Simulation summary

tetragonal Zr2TiZn (P4/mmm) | r²SCAN | net magnetic moment 0.00 μB per atom
triclinic Na2PdIBr6 (P1) | r²SCAN+rVV10 | net magnetic moment 0.00 μB per atom
tetragonal Cs2KNiF6 (I4/mmm) | r²SCAN+U | net magnetic moment 0.10 μB per atom
Co5PdSe12 (C2/m) | r²SCAN+rVV10 | net magnetic moment 0.00 μB per atom